SiHCl₃ adsorbed at the bare (0001) face of β-Si₃N₄ (coverage 0.67 per nm², reacted: split into SiHCl2 (on N and Si) and Cl (on Si), 1 Si-Cl bond opened) was studied in HSE06-D3//r²SCAN+rVV10 (remark: not checked against measurements; the surface is metastable, as it has a lower form; other products may be lower), where its reactive adsorption energy relative to the gas-phase molecule (negative = exothermic) equals -4.25 eV.